Compound	Space group	Theory	Theoretical band gap [eV]
Lu2AsH3	P-3m1, no. 164	r2SCAN	0.73
La2ThSnS3	Cc, no. 9	HSE06	0.22
Tl2HfF6	Amm2	HSE06	5.25
AuBe2	Fd-3m, no. 227	r2SCAN	0.00